Calculations on the gas-phase dissociative ionization e⁻ + GaMe2(NSi2H6) → GaMe2⁺ + NSi2H6 + 2 e⁻ with r²SCAN-D4//ωB97X-D3(BJ) (remark: not checked against measurements) yield a thermochemical threshold energy at 0 K of 10.05 eV.

Calculations on EtOH adsorbed on Si0.5Ge0.5(100)-(2×1), with one H on each dimer atom (intact molecule, surface coverage 0.82 nm^-2) with RPBE-D3//r²SCAN+rVV10 (remark: not checked against measurements; one random arrangement of the alloy) yield an adsorption energy (negative if bound) of -0.29 eV.

With r²SCAN on r²SCAN+rVV10 geometries, we obtain for an O atom (bonded to O and 2 Hf of the surface) of adsorbed atomic O on OH-terminated m-HfO2(-111) (terminal OH: 2.3 nm⁻², bridging OH: 2.3 nm⁻²) (coverage 0.76 × 10¹⁴ cm⁻²) a Bader charge of O (ground state) of -0.61 e.

Calculations on a V_Mo substitution paired with a neighbouring Te vacancy in unsupported monolayer 2H-MoTe2 with HSE06 (remark: a hybrid suits the metal reservoir poorly; a lower bound, as the guest's own compounds aren't counted; not checked against measurements) yield a formation energy when neutral (Mo-rich, with V from bcc V) of 1.72 eV and a formation energy when neutral (Te-rich, with V from bcc V) of 1.22 eV.

Calculations on the reaction CH2CN* → CH2* + CN* on Ni/Si-terminated NiSi(111) with r²SCAN+rVV10//rev-vdW-DF2 (remark: the same calculation in rev-vdW-DF2 missed its lab check) yield an activation barrier from the adsorbed reactant of 2.01 eV.

Calculations on an In atom (with a share of the trapped electrons; neighbours O at 2.20, 2.23 and 2.25 Å; nearest metal Zn at 2.72 Å; 1.54 Å from the defect) at an O vacancy (charge 0; the missing O was bonded to 3 In and 1 Zn; nearest metals In at 1.5 Å, Zn at 1.8 Å, In at 2.3 Å, In at 2.9 Å and Zn at 3.3 Å) in amorphous oxide with a metal composition of In:Ga:Zn = 5:1:6 with HSE06 on r²SCAN geometries (remark: such values missed their lab check, which had only other elements; a learned potential made the glass; the sign means little, as η is near 1) yield a quadrupole coupling C_Q of ¹¹⁵In of 226 MHz and a field-gradient asymmetry η of 0.95.

Calculations on the reaction Ru(tmm)(CO)3 → C7H5O3Ru* + H* (by C-H scission; Ru(tmm)(CO)3 = tricarbonyl(trimethylenemethane)ruthenium) at a full inhibitor layer of isopropanol (bound by iPrOH → C3H7O* + ½ H2; 3.8 per nm²) on bare Ru(0001) (1.57 nm² cell, gas at 10 Pa) with transition-state theory on optB88-vdW//r²SCAN+rVV10 (remark: not checked against measurements; with estimated vibrations) yield a Arrhenius activation energy of the reaction from the adsorbed state (250 °C) of 1.14 eV, a log10 of the rate constant of the reaction from the adsorbed state in s⁻¹ (250 °C) of 1.4, a log10 of the reverse rate constant in s⁻¹ (250 °C) of 5.8 and a log10 of the reaction probability per collision (250 °C) of -11.5.

With harmonic transition-state theory on rev-vdW-DF2, we obtain for the reaction RuCl3* → RuCl2* + Cl* on Ru/Si-terminated CsCl-type RuSi(110) (remark: this method missed its lab check on barriers; the saddle has no imaginary mode on a rigid slab) a log10 of the forward rate constant in s⁻¹ (200 °C) of 9.5, a log10 of the forward rate constant in s⁻¹ (300 °C) of 10.2, a log10 of the forward rate constant in s⁻¹ (400 °C) of 10.6 and a log10 of the backward rate constant in s⁻¹ (300 °C, per site at unit coverages) of 8.0.